Simulation summary

## rhombohedral Hf₄MoC₃N₂ (space group R3̄m)
HISS results
N(E) within ~0.4 eV of EF: 0.182 states/eV per atom

## tetragonal Ir₃RhIn₄ (space group I4/mmm), neutral vacant Ir site (Va_Ir) (14-fold site), 32-atom simulation cell
HISS results
N(E) within ~0.4 eV of EF: 0.337 states/eV per atom

## tetragonal Mg₄ScSe₅ (space group I4/mmm), Ca on the Mg site (Ca_Mg) (site 2 of 2), 1 out of 20
r²SCAN+SOC results
N(E) within ~0.4 eV of EF: 0.216 states/eV per atom

## trigonal TiMo₃S₅Se₃ (space group P3m1), P on the Se site (P_Se) (site 3 of 3), 1 out of 9
MS-B86bl results
N(E) within ~0.4 eV of EF: 0.241 states/eV per atom

## monoclinic Ti₂AsPSe₈ (space group C2/m)
HSE06+D3(BJ) results
N(E) within ~0.4 eV of EF: 0.272 states/eV per atom

## L12-ordered CoPt3, Na-for-Co substitution, 1/8 substitution
hybrid DFT (HSE06) results
N(E) within ~0.4 eV of EF: 0.571 states/eV per atom
spin polarization near EF: -2.86 %
total magnetic moment per cell: 22.77 μB
maximum local spin moment: 2.541 μB

## delafossite PdCoO₂, Ru on the Co site (Ru_Co), 1 out of 7
DFT (r2SCAN) results
N(E) within ~0.4 eV of EF: 0.265 states/eV per atom
spin polarization near EF: -26.77 %
total magnetic moment per cell: 0.712 μB
maximum local spin moment: 0.872 μB

## orthorhombic Hf₃Ru₄Ge (space group Pmmm), Al on the Ge site (Al_Ge), 1 out of 4
hybrid DFT (HSE06) results
N(E) within ~0.4 eV of EF: 0.119 states/eV per atom

## MgLaRhSi2 (space group I-4m2), Sb substituting for Si, 1 in 10
DFT (r2SCAN) results
N(E) within ~0.4 eV of EF: 0.410 states/eV per atom

## tetragonal TiNb₁₄Al (space group P4/mmm), neutral vacant Nb site (Va_Nb) (site 4 of 5), 32-atom simulation cell
DFT (PBEsol) results
N(E) within ~0.4 eV of EF: 1.076 states/eV per atom

## rhombohedral MgSc₂Au₄Al (space group R3̄m), Li on the Mg site (Li_Mg), 1 out of 4
DFT (r2SCAN) results
N(E) within ~0.4 eV of EF: 0.430 states/eV per atom

## orthorhombic La₂IrGe₃ (space group Fmmm), Pd on the Ir site (Pd_Ir), 1 out of 4
DFT (LDA) results
N(E) within ~0.4 eV of EF: 0.479 states/eV per atom